When an O atom (bonded to 2 Ga and 1 Zn; 2.94 Å from the defect) at an O vacancy holding one H (charge +1; as H on metal; the missing O was bonded to 1 In and 2 Ga; nearest metals Ga at 1.8 Å, Ga at 1.8 Å, In at 2.2 Å, Zn at 3.4 Å and In at 3.4 Å) in a-InGaZnO4 (low density, 5.53 g/cc) is calculated with LAK on r2SCAN geometries (remark: such values missed their lab check; a learned potential made the glass), the quadrupole coupling C_Q of ¹⁷O is 4.92 MHz.